LiSbO2 in No. 14 was studied in r²SCAN+rVV10, where its density equals 4.48 g/cm³, its energy above competing phases equals 8 meV/atom and its cohesive energy equals 4.28 eV/atom. Within DFT (r2SCAN), the (100) facet of ordered Ge0.25Si0.75 in No. 33 is found to have a surface energy of 1.2 J/m2. Within DFT (r2SCAN), the (110) facet of Zn2HgK2GeTe6 in No. 15 is found to have a surface energy of 0.2 J/m2. Within hybrid DFT (HSE06), MgSnB2O6 in No. 148 is found to have a theoretical least direct gap of 6.00 eV, a density of 4.51 g/cm³ and an energy above competing phases of -6 meV/atom. Within r²SCAN+rVV10, PoTe2 in No. 164 is found to have a net moment of 0.0 μB/atom. Sc2SiBSe in P-6m2 (spin-orbit: if heavy) was studied in DFT (r2SCAN), where its resistivity at 300 K of a square wire 8 nm wide in r2SCAN, with any correction for spin-orbit coupling equals 18.2 μΩ cm. Within r²SCAN with the gap of HSE06, with independent particles, MgAg2Te2 in No. 166 is found to have a film's extinction coefficient k at 193 nm of 2.41 and a film's refractive index n at 193 nm of 1.73. Within DFT (r2SCAN), AlS in No. 194 is found to have a bulk modulus of 25 GPa.